DFT results

Within PBEsol, InTe in Fm-3m (-3.6% biaxial strain in the (001) plane) is found to have a density of 7.181 g/cc, an average nearest-neighbor distance of 2.970 Å, a shortest In nearest-neighbour distance of 2.970 Å, a distance from In to its farthest first-shell neighbor of 3.178 Å and an out-of-plane strain normal to (001) of 3.172 %. In the lab, unstrained InTe (tetragonal, I4/mcm) shows a density of 6.29 g/cm³.